Calculated properties

With hybrid DFT (HSE06), we obtain for an O vacancy plus H close to the interface between monoclinic-phase HfO2(001) and amorphous SiO2 (2.0 Å from interface 1 on the amorphous SiO2 side) (remark: one site in one model; a metastable level; includes a wider rearrangement of the stack; this method missed its lab check) an E(0/-1) − E_v, m-HfO2 of 3.64 eV.